Computed values

| Formula | Symmetry | Functional | Formation energy per atom [eV per atom] |
|---|---|---|---|
| InB2AlN4 | I-4 | DFT-HSE06 | -0.65 |